Calculated properties

r²SCAN+rVV10 run on Ti5NbCo6 (space group Immm) finished: atomic volume = 12.8 Å3/atom
DFT-PBEsol run on Ti2Fe2RhNiAl2 (space group P-4m2) finished: atomic volume = 12.5 Å3/atom
optB88-vdW run on CrTa4NbB6 (space group P2/m) finished: atomic volume = 11.7 Å3/atom
DFT-r2SCAN run on MgGe2 (space group R-3m) finished: atomic volume = 20.8 Å3/atom
rev-vdW-DF2 run on Nb3TeSe (space group Cmcm) finished: atomic volume = 21.2 Å3/atom
MACE-MPA-0 (machine-learned potential) run on BeZnSi2As4 (space group I-42m) finished: atomic volume = 20.8 Å3/atom
rSCAN run on ordered BeSe0.5S0.5 (space group P-4m2) finished: atomic volume = 15.8 Å3/atom
MACE-MPA-0 (machine-learned potential) run on BaVNiP2 (space group I-4m2) finished: atomic volume = 19.6 Å3/atom